DFT results

crystal  system  functional  shortest interfacial N–Ir bond, adsorbate N to surface Ir [Å]  N–H bond length in the adsorbate [Å]  d_N–N of the adsorbed species [Å]
NH<sub>2</sub>NH/Ir(111) with 1.2 EtCp nm⁻² preadsorbed  simulation cell of 1.61 nm² in the surface plane  rev-vdW-DF2  2.11  1.03  1.45